First-principles data

compound  space group  case  experiment  functional  result
MgAg7  Fmmm  -  -  DFT-r2SCAN  mass per unit volume 9.317 g/cm³; mean NN distance 2.888 angstrom; a 5.776 angstrom; unit-cell edge length b 8.261 angstrom; c lattice constant 11.65 angstrom; average Mg-site bond length (12 nearest neighbors) 2.906 angstrom
SnZnNa2S4  I-42m  -  -  DFT-r2SCAN  mass per unit volume 3.014 g/cm³; mean NN distance 2.455 angstrom; a 5.470 angstrom; c lattice constant 13.19 angstrom; average Na-site bond length (4 nearest neighbors) 2.711 angstrom
C2H6S2  P212121  -  -  r²SCAN+D3(BJ)  mass per unit volume 1.398 g/cm³; mean NN distance 1.192 angstrom; a 5.403 angstrom; unit-cell edge length b 7.101 angstrom; c lattice constant 11.66 angstrom; average distance from the S site to the atoms in its nearest-neighbour shell 1.345 angstrom
A15 V3Sb  Pm-3n  -  a = 4.945 Å (A15)  DFT-r2SCAN  mass per unit volume 7.706 g/cm³; mean NN distance 2.527 angstrom; a 4.910 angstrom; average V-site bond length (14 nearest neighbors) 2.853 angstrom
HfPbO4  Cmmm  -  -  DFT-HSE06  mass per unit volume 9.506 g/cm³; mean NN distance 2.091 angstrom; a 6.925 angstrom; unit-cell edge length b 6.946 angstrom; c lattice constant 3.266 angstrom; average Pb-site bond length (6 nearest neighbors) 2.155 angstrom
Cu5Rh  P2/m  -  -  DFT-PBEsol  mass per unit volume 9.872 g/cm³; mean NN distance 2.514 angstrom; a 4.382 angstrom; unit-cell edge length b 2.587 angstrom; c lattice constant 6.245 angstrom; conventional unit cell angle β 91.76 °
VOI  P2/c  -  -  rVV10  mass per unit volume 5.265 g/cm³; mean NN distance 2.226 angstrom; a 3.575 angstrom; unit-cell edge length b 8.751 angstrom; c lattice constant 5.257 angstrom; conventional unit cell angle β 132.0 °
Cs4AsI  Imma  -  -  DFT-r2SCAN  mass per unit volume 3.461 g/cm³; mean NN distance 3.662 angstrom; a 12.69 angstrom; unit-cell edge length b 17.68 angstrom; c lattice constant 12.55 angstrom
SnSTe  Aem2  -  -  r²SCAN+rVV10  mass per unit volume 5.520 g/cm³; mean NN distance 2.725 angstrom; a 12.85 angstrom; unit-cell edge length b 3.922 angstrom; c lattice constant 6.648 angstrom; average Sn-site bond length (3 nearest neighbors) 2.644 angstrom
Ce3GeN  Pm-3m  -  -  DFT-PBEsol  mass per unit volume 7.938 g/cm³; mean NN distance 2.563 angstrom; a 4.734 angstrom; average Ce-site bond length (2 nearest neighbors) 2.367 angstrom
InLuCs2I6  P4/mmm  ordering with P4/mmm symmetry, 67% of pairs unlike  -  DFT-r2SCAN  mass per unit volume 4.413 g/cm³; mean NN distance 3.294 angstrom
CrCo3S4  P-43m  -1% biaxial strain in the (001) plane  -  DFT-r2SCAN  mass per unit volume 4.580 g/cm³; mean NN distance 2.162 angstrom; shortest Co–X distance (X in the first shell) 2.178 angstrom; first-shell Co bond distance (max.) 2.178 angstrom; strain along the (001) plane normal 0.622 %
ZrMnRhGe  F-43m  -  -  DFT-r2SCAN  mass per unit volume 9.122 g/cm³; mean NN distance 2.669 angstrom; a 6.164 angstrom; average Zr-site bond length (8 nearest neighbors) 2.669 angstrom
C2H2N2Se  Pnma  -  -  r²SCAN+D3(BJ)  mass per unit volume 2.083 g/cm³; mean NN distance 1.213 angstrom; a 10.05 angstrom; unit-cell edge length b 6.470 angstrom; c lattice constant 6.524 angstrom; average distance from the Se site to the atoms in its nearest-neighbour shell 1.810 angstrom
AlGa2B2As5  P1  -  -  DFT-r2SCAN  mass per unit volume 4.956 g/cm³; mean NN distance 2.215 angstrom; a 6.478 angstrom; unit-cell edge length b 6.478 angstrom; c lattice constant 10.06 angstrom
Pb2Hg6Se4Te3S  Fmm2  -  -  DFT-HSE06  mass per unit volume 7.249 g/cm³; mean NN distance 2.728 angstrom; a 9.033 angstrom; unit-cell edge length b 9.093 angstrom; c lattice constant 26.20 angstrom; average Hg-site bond length (4 nearest neighbors) 2.746 angstrom
ZnTe  R3m  -  ZnTe (zincblende, F-43m): density 5.636 g/cm³  DFT-HSE06  mass per unit volume 5.520 g/cm³; mean NN distance 2.660 angstrom; a 4.340 angstrom; c lattice constant 32.04 angstrom; average Te-site bond length (4 nearest neighbors) 2.662 angstrom
In4AuCoSr2  Amm2  -  -  DFT-r2SCAN  mass per unit volume 7.454 g/cm³; mean NN distance 2.819 angstrom; unit-cell edge length b 4.427 angstrom; average Co-site bond length (9 nearest neighbors) 2.906 angstrom
Ga3Ir3NbTa2  Amm2  ordering with Amm2 symmetry, 67% of pairs unlike  -  DFT-r2SCAN  mass per unit volume 14.80 g/cm³; mean NN distance 2.657 angstrom; a 5.845 angstrom; unit-cell edge length b 12.84 angstrom; c lattice constant 7.418 angstrom
WMnAg2O6  R3  -  -  DFT-r2SCAN  mass per unit volume 7.307 g/cm³; mean NN distance 1.977 angstrom; a 5.117 angstrom; c lattice constant 16.55 angstrom; average W-site bond length (6 nearest neighbors) 1.933 angstrom
Pb4SSe2Te  Cmme  -  -  DFT-r2SCAN  mass per unit volume 7.871 g/cm³; mean NN distance 3.068 angstrom; a 8.802 angstrom; unit-cell edge length b 12.48 angstrom; c lattice constant 8.804 angstrom
MoZr2Te6  C2/m  -  -  rev-vdW-DF2  mass per unit volume 6.947 g/cm³; mean NN distance 2.829 angstrom; a 15.00 angstrom; unit-cell edge length b 3.764 angstrom; c lattice constant 9.416 angstrom; conventional unit cell angle β 110.1 °
BeZn6S7  R3m  -  -  DFT-r2SCAN  mass per unit volume 3.942 g/cm³; mean NN distance 2.281 angstrom; a 3.760 angstrom; c lattice constant 64.58 angstrom; average Be-site bond length (4 nearest neighbors) 2.215 angstrom
C14H24Sn2  C2/m  -  -  HSE06+D3  mass per unit volume 1.637 g/cm³; mean NN distance 1.145 angstrom; unit-cell edge length b 10.93 angstrom; c lattice constant 5.736 angstrom; conventional unit cell angle β 107.6 °; average Sn-site bond length (4 nearest neighbors) 2.127 angstrom